Computed values

I6TiZr2 in P-1 | r²SCAN+rVV10 | largest atomic moment 0.80 μB | magnetisation 0.00 T | lead of parallel spins over the best other order -161 meV per magnetic atom
CuFe2Na3O6 in C2/m | r²SCAN+U | largest atomic moment 4.00 μB | lead of parallel spins over the best other order -6 meV per magnetic atom